Task: estimate the transition-state theory on ωB97M-V//r2SCAN+rVV10 result for the reaction SiH4 → SiH3* + H* (opening one of the surface's Si-O bonds) on a-SiO₂ in the dried state (surface concentration of free OH: 1.4/nm²) with Si sites that are strained and exposed (cell footprint 1.45 nm², gas pressure set to 10 Pa) (remark: r2SCAN+rVV10 missed its lab check on sticking probabilities; one patch of a glass that a learned potential made; the slab has a lower form).
Answer: k_B T² d ln k/dT for the reaction from the adsorbed state at 250 °C 0.46 eV, log10 of the forward rate constant from the adsorbed state (s⁻¹) at 250 °C 6.6, decadic logarithm of the reverse reaction rate constant, k in s⁻¹, at 250 °C -2.4 and base-10 logarithm of the per-site forward rate in s⁻¹ at 250 °C, assuming no reverse reaction -0.6